Calculated properties

- monoclinic HfO$_{2}$ (P2$_{1}$/c), Ti interstitial, net spin 1 μB at charge +1 and 0 μB at charge 0: HSE06 + one-dimensional multiphonon theory (remark: the spin is unsure; near or past the s-wave limit, so it only shows fast capture; such values missed their lab check badly, and real capture can be far faster) electron capture cross-section σ$_{n}$ at room temperature via direct multiphonon emission, defect charge q = +1 before capture 8.6e-13 cm², electron capture cross-section σ$_{n}$ at 150 K via direct multiphonon emission, defect charge q = +1 before capture 1.8e-12 cm², electron capture cross-section σ$_{n}$ at 450 K via direct multiphonon emission, defect charge q = +1 before capture 5.2e-13 cm², nonradiative electron capture coefficient at room temperature, direct multiphonon emission, for a center initially in charge state +1 8e-06 cm³/s, E$_{a}$ of the electron capture cross section around 300 K, defect initially in charge state +1 -0.03 eV
- Si at the coincidence interface of W(001) with TiN(001), one solute atom per 0.80 nm², matched at 8:9 surface cells, rotated by 45°, TiN strained by -0.2% and -0.2%: r²SCAN (remark: this method missed its lab check; an idealized interface, with no sites tried inside the TiN) Rice-Wang change in cleavage work per impurity atom (negative when embrittling), impurity left on the W side of the cleaved interface -0.99 eV, areal change in interface separation energy caused by the solute, solute left on the W surface -0.20 J/m2
- freestanding ZrO$_{2}$ membrane with (-111) faces and 3 cation layers, derived from the monoclinic P21/c polymorph, bare: one-shot HSE06 on r2SCAN+rVV10 orbitals and geometries (remark: not checked against measurements) γ$_{surf}$ (mean of both faces) 1.05 J/m2, relative energy ΔE referenced to monoclinic P21/c bulk 483.0 meV per cation
- vanadium on W's site beside O on Se's site in free-standing monolayer 2H-WSe2: rev-vdW-DF2 (remark: such values missed their lab check) (-/0) defect level above the top of the valence band 0.47 eV, (-/0) defect level below the bottom of the conduction band 1.13 eV, absolute (0/-1) transition level (vacuum level = 0) -4.84 eV
- amorphous indium gallium zinc oxide with an atomic ratio of In:Ga:Zn = 4:1:1, O atom (of a hydroxyl; neighbours In at 2.11 Å (which has 5 O), In at 2.15 Å (5 O); H at 0.990 Å; 0.99 Å from the defect) at interstitial H (charge +1; as a hydroxyl; nearest metals In at 2.6 Å, In at 2.6 Å, In at 2.7 Å, In at 3.2 Å and In at 3.5 Å), 1 eV broadening, energy scale calibrated to ZnO's measured peak: r2SCAN with half a core hole (remark: such values missed their lab check; a learned potential made the glass; the structure isn't a minimum in HSE06) photon energy at which the O K-edge absorption cross section first reaches 0.25 Mb 532.66 eV, center of gravity of the O K-edge absorption from 528 to 548 eV 540.00 eV, oxygen K-edge absorption peak energy (1st of 3 peaks) 536.8 eV, energy of the 2nd of 3 maxima in the oxygen K-edge X-ray absorption spectrum 540.4 eV, oxygen K-edge NEXAFS peak position (3rd peak out of 3) 545.0 eV
- the gas-phase protolysis Rh(acac)(cod) + HCl → Rh(cod)Cl + Hacac, Hacac: acetylacetone (enol), acac: acetylacetonate, cod: 1,5-cyclooctadiene: PBE0-D3(BJ)//ωB97X-D3(BJ) (remark: the same calculation in ωB97M-V missed its lab check on activation energies; the saddle lies below the separated products) Δ‡H at 298 K (singlet PES, referenced to separated reactants) 13.6 kJ mol⁻¹
- zinc-blende GeSi (F-43m), I on Ge's site: r2SCAN with HSE06 band edges (remark: a charge may not be stable) (0/+) defect level above the top of the valence band 0.90 eV, (0/+) defect level below the bottom of the conduction band 0.19 eV, (-/0) defect level above the top of the valence band 1.05 eV, (-/0) defect level below the bottom of the conduction band 0.04 eV
- Bi6 cluster on Mo(110), lowest form found, unreacted with the surface: PBEsol (remark: the same calculation in r2SCAN+rVV10 missed its lab check) E$_{b}$/n relative to isolated adatoms (positive = attractive) -0.05 eV, binding energy per atom relative to free atoms (positive = bound) 4.59 eV, E$_{frag}$ (4 + 2 atoms, fragments adsorbed) 0.20 eV, E$_{frag}$ (3 + 3 atoms, fragments adsorbed) 0.17 eV